Calculated properties

crystal  space group  method  density [g/cm³]  E_coh [eV/atom]
ordered CsIn0.5Ga0.5Cl3  Fm-3m  r2SCAN+rVV10  3.67  3.26